{"compound": "PdCo7", "space_group": "P-6m2, hexagonal", "system": "neutral vacancy on the Co sublattice (site 2 of 3), 24-atom cell", "method": "r2SCAN meta-GGA", "remark": "doubtful: this method may have relaxed the cell to another structure than the given one", "mean density of states in a window of roughly ±0.4 eV centred on E_F [states/eV per atom]": 0.745, "DOS spin polarization near E_F [%]": -66.75, "M_tot per cell [Bohr magnetons]": 38.56, "maximum spin magnetic moment on a single atom [Bohr magnetons]": 2.038}
{"compound": "Cu2CrS4", "space_group": "I-42m", "system": "sheet, 3 layers", "method": "rVV10", "cleavage energy E_cl [J m⁻²]": 0.4}
{"compound": "SnSrNa2I6", "space_group": "R3, rhombohedral", "system": "neutral vacancy on the Sr sublattice, 40-atom cell", "method": "revTPSS", "M_tot per cell [Bohr magnetons]": 2, "maximum spin magnetic moment on a single atom [Bohr magnetons]": 0.126}
{"compound": "B27 titanium monosilicide", "system": "Mg replacing Si, 25% Mg", "method": "r2SCAN+D3(BJ)-ATM", "mean density of states in a window of roughly ±0.4 eV centred on E_F [states/eV per atom]": 0.627}
{"compound": "YRuP", "space_group": "P-62m", "system": "neutral Ru vacancy, 27-atom cell, from the pure elements", "method": "PET-MAD-S 1.6 (machine-learned potential)", "energy of formation [eV]": 1.0}
{"compound": "Ga6As3P2Sb", "space_group": "Cm, monoclinic", "method": "DFT (PBEsol)", "heat of formation [eV per atom]": -0.2}
{"compound": "TiHfV4O10", "space_group": "Amm2, orthorhombic", "system": "N replacing O (next to 1 Hf and 2 V), 1 in 30", "method": "DFT (PBEsol)", "substitution energy E_sub [eV]": 2.6}
{"compound": "alumina", "space_group": "Pm, monoclinic", "system": "N replacing O (site 8 of 9), 1 in 18", "method": "r2SCAN+D3(BJ)", "M_tot per cell [Bohr magnetons]": 1, "maximum spin magnetic moment on a single atom [Bohr magnetons]": 0.637}
{"compound": "Zn3CuSc3Si2", "space_group": "P-62m, hexagonal", "method": "HSE06 hybrid DFT", "calculated E_gap [eV]": 0.0}
{"compound": "AcCuTeO6", "space_group": "P312", "method": "MACE-MPA-0 (machine-learned potential)", "atomic volume [A^3/atom]": 14}
{"compound": "Pd3Pt4Mn", "space_group": "I4/mmm, tetragonal", "method": "r2SCAN meta-GGA", "calculated E_gap [eV]": 0.0}
{"compound": "Cd2Mg2Se3Te", "space_group": "R3m, rhombohedral", "method": "r2SCAN+D3(BJ)-ATM", "remark": "doubtful: it includes the strain energy of another functional's geometry", "heat of formation [eV per atom]": -1.0}